C at the Mo(110)/α-quartz SiO2(0001) coincidence interface with O-terminated SiO2, A = 1.19 nm² per solute, coincidence lattice of 17:6 surface meshes, azimuthal rotation 4.7°, SiO2 strained by -0.9% and -4.3% | RPBE (remark: not checked against measurements; an idealized interface, with no sites tried inside the SiO2; the partner has distorted) | segregation energy from an interstitial site in bulk Mo (negative if bound) (most stable site) -1.24 eV